Simulation summary

Measurements on Y2O3 (Ia-3) find a formation enthalpy of -1905.3 kJ/mol (298 K). Calculations on Y2O3 (R-3c) with DFT (r2SCAN) yield an energy of formation of -3.84 eV per atom.

With r²SCAN+D4, we obtain for CdSiF6 (Fm-3m) an energy of formation of -3.07 eV per atom.

With DFT (PBEsol), we obtain for SnCd5S2Te4 (Cm) an energy of formation of -0.34 eV per atom.

Calculations on Br$_{3}$CsPd (C2/m) with PET-OMat-S (machine-learned potential) yield an energy of formation of -1.09 eV per atom.

With DFT (r2SCAN), we obtain for N$_{4}$V$_{3}$Zr$_{3}$ (R32) an energy of formation of -1.24 eV per atom.

Calculations on NbSSe$_{3}$Ti (P3m1) with rVV10 yield an energy of formation of -0.96 eV per atom.

Calculations on Al$_{2}$RhS$_{6}$Sc (R$\bar{3}$) with PET-OMat-S (machine-learned potential) yield an energy of formation of -1.04 eV per atom.

Calculations on AlAs$_{3}$GaIn (Cc) with DFT (r2SCAN) yield an energy of formation of -0.48 eV per atom.